HSE06 on r2SCAN geometries predicts that a Ga atom (bonded to 5 O; 3.95 Å from the defect) at an O vacancy (charge 0; the missing O was bonded to 1 Ga and 2 Zn; nearest metals Zn at 1.8 Å, Zn at 2.4 Å, Ga at 3.5 Å, Zn at 3.6 Å and Zn at 3.6 Å) in amorphous InGaZnO₄ (remark: such values missed their lab check; a learned potential made the glass; it may ionize in a larger cell; includes a lasting rearrangement of the glass; the sign means little, as η is near 1) has a ⁷¹Ga quadrupolar coupling constant C_Q of 14.7 MHz.